Calculated properties

crystal & space group & method & remark & harmonic mean of the directional hole effective masses [m_0] \\
\hline
monoclinic AsP$_3$Te$_6$ & Cm & mBJ & doubtful: the gap is so narrow that the bands may be inverted & 0.159 \\
GaAlNP & Cc & DFT-PBEsol & doubtful & 0.398 \\